CaAg2Ge2 (I4/mmm), compare: mixture by LDA against the same mixture relaxed again → energy in LDA above the mixture of its competing phases -38 meV per atom
K3TaTe4 (I-43m), (100) slab by r2SCAN+rVV10 → surface energy 0.27 J/m²